First-principles data

the reaction cyclo[C(CHC)CH(O)CHCCHCH]* + O* → cyclo[C(CHC)CH(O)CHCCCH]* + OH* on Ru(10-11); optB88-vdW//rev-vdW-DF2 (remark: the same calculation in rev-vdW-DF2 missed its lab check); activation barrier with respect to the separately adsorbed reactants: 1.97 eV